DFT results

We ran PBE in a virtual crystal on W–4Re strained −1% glide and found that its unstable stacking fault energy is 2.13 J/m^2, its shear elastic constant C′ is 166 GPa and its lattice friction stress at 0 K is 1.50 GPa. We ran VASP (PBE) with frozen cores on W strained −0.6% glide, +1% normal and found that its unstable stacking fault energy is 2.05 J/m^2, its shear elastic constant C′ is 156 GPa and its lattice friction stress at 0 K is 1.23 GPa.